Computed values

At the HSE12 level, the (101̄0) surface plane of Mg₃RhPt₂In₃ (space group P6̄2m) (thickness t = 13.3 Å) (remark: doubtful: it includes the strain energy of another functional's geometry) shows a surface energy of 1.16 J/m2.

According to r2SCAN+D3(BJ)-ATM, a free-standing 2D crystal of HfPtSe₂Te₂ (space group Cm) (3-layer-thick film) (remark: doubtful) has an electron affinity of 4.97 eV.

At the DFT (PBEsol) level, a neutral missing F atom (v_F) in NiO₂F (space group C222₁) (32-atom supercell, referenced to the pure elements) (remark: doubtful: the cells may be in different spin or electronic states, so their differences needn't come from the stated change) shows a formation energy of 2.87 eV.

At the BEEF-vdW level, ordered MoS₀.₅Te₁.₅ (space group P6̄m2) shows a calculated gap between filled and empty levels of 0.000 eV.

At the HISS level, the (11-20) surface of MgZn2P2 (space group P-3m1) (3.9 Å film) shows an electron affinity of 3.16 eV.

According to r2SCAN meta-GGA, a neutral Pt-on-Y antisite (Pt_Y) in Y₂Pt₉Ag (space group P4/mmm) (24-atom supercell, referenced to the pure elements) (remark: doubtful) has a formation energy of 4.53 eV.

According to r2SCAN+D3(BJ), a neutral H interstitial (Hᵢ) in ordered PtSSe₀.₆Te₀.₄ (space group P3m1) (cell size N_atoms = 45) has a density of states within about 0.4 eV of the Fermi level of 0.202 states/eV per atom.

At the r2SCAN+rVV10 level, Mg replacing W (Mg_W) in beta-tungsten(VI) oxide (space group Pbcn) (on 1 of 8 sublattice sites) (remark: doubtful: it includes the strain energy of another functional's geometry) shows a substitution energy of 8.03 eV.

At the PET-OMat-S (machine-learned potential) level, a sheet of TiSn2S2Se4 (space group C2/m) (1 layer) (remark: doubtful: it includes the strain energy of another functional's geometry) shows a formation energy of -0.56 eV/atom.

At the r2SCAN meta-GGA level, a neutral missing Cr atom (v_Cr) in CrAl (space group Fd3̄m) (32-atom supercell, Cr-rich conditions) shows a formation energy of 2.14 eV.

According to HSE06 hybrid DFT, the (1 0 0) surface plane of Cu₅Ge (space group Cmmm) (thickness t = 3.6 Å) has a calculated band gap of 0.00 eV.

According to DFT (PBEsol), a (11-20) film of BaAuSn (about 12 Å thick, with Si for the outermost Sn) has a density of states within about 0.2 eV of the Fermi level of 0.639 states/eV per atom.

According to HSE06 hybrid DFT, Cs₂AgCoI₅Cl (space group Cm) has a formation energy of -0.97 eV/atom.

At the PBEsol+SOC level, FeNi4Al (space group C2/m) shows a magnetic moment of 0.57 μB/atom.

According to MACE-MPA-0+D3(BJ) (machine-learned potential), Zn2Cd2SSeTe2 (space group P-4) has a formation energy of -0.52 eV/atom.

According to DFT (PBEsol), the (1 0 0) surface plane of LiAg₃Cl₄ (space group I4̄2m) (thickness t = 8.7 Å) has a surface energy of 0.23 J/m2.

According to HISS, a free-standing 2D crystal of CrMnSe₄ (space group P2/m) (thickness 1 layer) has a work function of 6.39 eV.

At the DFT (PBEsol) level, the (1 1 0) surface plane of TiTa₂NbC₄ (space group P4/mmm) (thickness t = 6.6 Å) shows a work function of 3.54 eV.

According to DFT-LDA, Cs₂ZnSnTe₂Se₂ (space group C2) has a longitudinal speed of sound in a polycrystal of 2.684 km/s, a transverse speed of sound in a polycrystal of 1.456 km/s and an elastic Debye temperature of 150.8 K.

At the BLYP level, In replacing Mg (In_Mg) in Mg₂Ga (space group P6₃/mmc) (on 1 of 36 sublattice sites) shows a density of states within about 0.4 eV of the Fermi level of 0.386 states/eV per atom.

At the HSE06 hybrid DFT level, a neutral Ir-on-Ga antisite (Ir_Ga) in TiIr₂Ga (space group I4/mmm) (cell size N_atoms = 32) shows a density of states within about 0.4 eV of the Fermi level of 0.254 states/eV per atom.

According to r2SCAN+rVV10, a neutral N-on-S antisite in NiC2N2S2 (space group C2/m) (42-atom cell) has a net spin moment of the cell of 11 μB and a largest spin moment on one atom of 1.492 μB.

At the r2SCAN meta-GGA level, a neutral Sr interstitial in SrAg9Zn3 (space group P-1) (26-atom cell) shows a density of states within about 0.4 eV of the Fermi level of 0.313 states/eV per atom.

At the HSE06 hybrid DFT level, Ti₄RuIr₇Al₄ (space group I4₁/amd) (far configuration) shows a density of states within about 0.4 eV of the Fermi level of 0.219 states/eV per atom.